At the revPBE level, AsB2N in P-4m2 shows a calculated band gap of 0.00 eV.